Simulation summary

According to DFT-r2SCAN, Mg$_{2}$PdAg intermetallic (space group Fm$\bar{3}$m) has a ⟨V$_{Bader}$⟩(Mg) of 5.9 Å^3, a ⟨V$_{Bader}$⟩(Pd) of 28.9 Å^3 and a ⟨V$_{Bader}$⟩(Ag) of 26.6 Å^3.